Simulation summary

According to DFT (r2SCAN), the (10-10) surface of ZnTi3N2 (P63/mmc) has a surface energy of 1.71 J/m².
At the r2SCANh level, SrCu2As2 (I4/mmm) shows a heat of formation of -0.62 eV per atom.
At the DFT (r2SCAN) level, B2 Ir3 Sc1 (#191) shows a mass per unit volume of 13.85 g cm⁻³, an E_hull (compound itself excluded from the hull) of 57 meV per atom, a cohesive energy E_c of 6.98 eV per atom and an electronic DOS g(E_F) of 0.15 per eV per atom.
According to r2SCAN+U, cuprite-type disilver oxide (NM calculation) has a mass per unit volume of 7.15 g cm⁻³. As measured, Ag2O (Pn-3m) has a density of 7.14 g/cm³ (298 K).